DFT results

r2SCAN+U gives CuB2O4 (Pc) a shear elastic modulus of 114 GPa and an elastic modulus of 286 GPa.
r2SCAN gives Ruddlesden-Popper Cr₂Sr₃O₇ a shear elastic modulus of 88 GPa and an elastic modulus of 223 GPa.